Within HSE06, Ge_Al (site 2 of 3) in Al5Co (space group P-3m1, No. 164) (on 1 of 20 sublattice sites) (remark: doubtful: it includes the strain energy of another functional's geometry) is found to have a substitution energy of 0.58 eV.

Se_Te in Ag3BaTe3 (space group R-3, No. 148) (on 1 of 12 sublattice sites) was studied in HSE06, where its density of states within about 0.4 eV of the Fermi level equals 0.517 states/eV per atom.

FeRh4Si2 (space group R-3m) was studied in r²SCAN, where its density of states within about 0.2 eV of the Fermi level equals 0.289 states/eV per atom, its spin polarisation near the Fermi level equals 2.29 % and its largest spin moment on one atom equals 3.260 μB.

PdCoRh2Sc4 (10-10) (space group R-3m, No. 166) (film 3.9 angstroms in thickness) was studied in PET-OMat-S (machine-learned potential), where its surface energy equals 1.52 J/m².

Ga3BP2Sb2 (space group Cm, No. 8) was studied in r²SCAN, where its calculated band gap equals 0.00 eV.

Within vdW-DF-cx, MnRbSe2 (100) (space group I-4m2, No. 119) (film 5.9 angstroms in thickness) (remark: doubtful) is found to have a work function of 3.48 eV.

Fe5Ge (space group P-3m1, No. 164) was studied in r²SCAN, where its calculated band gap equals 0.00 eV.

Within HSE06, O_i[0] in AgZrHf (space group P4/nmm, No. 129) (24-atom supercell, elemental reference states) (remark: doubtful: it includes the strain energy of another functional's geometry) is found to have a formation energy of -5.71 eV.

Within PBEsol, a (10-10) thin film of SnCo3Nb2 (~9 Å thick, indexed on the ordered crystal's axes, outermost Co replaced by Ni) is found to have a density of states within about 0.2 eV of the Fermi level of 1.256 states/eV per atom.

NbTi5HfN7 (space group Imm2, No. 44) was studied in PBEsol, where its density of states within about 0.4 eV of the Fermi level equals 0.410 states/eV per atom, its shear modulus (Hill average) equals 187.3 GPa, its Young's modulus (Hill average) equals 464.5 GPa and its Poisson's ratio (Hill average) equals 0.240.

SnCoFeCuGe (space group Pmma, No. 51) was studied in r²SCAN, where its net magnetic moment equals 0.39 μB per atom.

Within r²SCAN, RuLaNAs (space group P4/nmm, No. 129) is found to have a density of states within about 0.4 eV of the Fermi level of 0.388 states/eV per atom.

Within PBEsol, Si_Co in L21 Co2FeGe (on 1 of 16 sublattice sites) is found to have a substitution energy of 1.47 eV.

Within PBEsol, Bi_Sn (site 1 of 2) in Sn3CuPd12 (space group P4/mmm, No. 123) (on 1 of 6 sublattice sites) is found to have a density of states within about 0.4 eV of the Fermi level of 0.689 states/eV per atom.

NbYSi (100) (space group P4/nmm, No. 129) (film 13.9 angstroms in thickness) was studied in r²SCAN, where its surface energy equals 1.87 J/m².

Within r²SCAN+SOC, Cd_Mg in ZnRhMg (space group I4mm, No. 107) (on 1 of 9 sublattice sites) is found to have a density of states within about 0.4 eV of the Fermi level of 0.274 states/eV per atom.

Within HSE06, Hf_Hg in wurtz-stannite HgCu2SiS4 (on 1 of 4 sublattice sites) is found to have a substitution energy of -1.09 eV.

Fe_Ru in Ru4YP2 (space group P42/mnm, No. 136) (on 1 of 16 sublattice sites) was studied in PBEsol, where its substitution energy equals 0.00 eV.

Within SCAN, PtNiSi4 (space group P4/mmm, No. 123) is found to have a density of states within about 0.4 eV of the Fermi level of 0.247 states/eV per atom and an energy of mixing from NiSi2 and PtSi2 in the Fm-3m structure of 29.60 meV/atom.

Within HSE06, Ru4Zr3Sc (space group R-3m, No. 166) is found to have a calculated band gap of 0.00 eV.

V_La[0] in lanthanum yttrium oxide (LaYO3) (space group P-6m2, No. 187) (45-atom supercell, elemental reference states) was studied in r²SCAN, where its formation energy equals 11.14 eV.

Within PET-OMat-S (machine-learned potential), zinc indium selenide (ZnIn2Se4) (space group P-42m, No. 111) is found to have a formation energy of -0.60 eV per atom.

Within optPBE-vdW, Au_Zn (5-fold site) in Ga4Zn3MgBa2 (space group C222, No. 21) (on 1 of 9 sublattice sites) is found to have a density of states within about 0.4 eV of the Fermi level of 0.536 states/eV per atom.

Within r²SCAN+rVV10, S_Ge[0] in CrCuGeS4 (space group C2/m, No. 12) (28 atoms/cell) is found to have a net spin moment of the cell of 0.000 μB and a largest spin moment on one atom of 2.715 μB.

Within HSE06, ZnRh5Mo4 (110) (space group P4/mmm, No. 123) (film 7.7 angstroms in thickness) is found to have a density of states within about 0.2 eV of the Fermi level of 0.736 states/eV per atom.

Within MACE-MPA-0 (machine-learned potential), Ca2MnBiO6 (space group C2/m) (remark: not the ground state; without LO-TO splitting) is found to have a highest zone-center phonon frequency of 652 cm⁻¹.

Sn substituting for Sb in Y3SbO7 (space group Cmcm) (1 in 4) was studied in PBEsol, where its substitution energy equals 1.36 eV.

Within PBEsol, NiMn3 (100) (space group I4/mmm, No. 139) (film 3.5 angstroms in thickness) is found to have a mean distance to the nearest neighbour of 2.369 Å, a distance between the film's outermost nuclei of 2.825 Å and a shortest distance between two atoms of 2.359 Å.

V_Mg[0] in CuMgKS2 (space group P2/c, No. 13) (40 atoms/cell) was studied in r²SCAN (remark: doubtful), where its net spin moment of the cell equals 2 μB.

W substituting for Sc in CrB-type ScSi (space group Cmcm) (1 in 14) was studied in PBEsol, where its substitution energy equals 1.86 eV.

Within optB86b-vdW, ZrFe6Ge4 (0001) (space group R-3m, No. 166) (film 19.7 angstroms in thickness) (remark: not the ground state; doubtful: it includes the strain energy of another functional's geometry) is found to have a surface energy of 1.81 J/m².

Al2Au2Dy (100) (space group P4/nmm, No. 129) (film 4.3 angstroms in thickness) was studied in PBEsol, where its calculated band gap equals 0.00 eV.